Simulation summary

monoclinic ZrO2, Cl-Ga pair (Cl_O–Ga_Zr), charge -2, on the O site with 3 Zr at 2.05 to 2.16 Å, atom: Zr with 6 O at 2.10 to 2.30 Å, 1 Ga at 2.87 Å and 1 Cl at 2.88 Å, 2.1 Å from the defect by PBEsol ΔSCF on r2SCAN geometries (remark: such values missed their lab check, which had only other elements) -> Zr 3d core-level shift relative to the perfect crystal -0.58 eV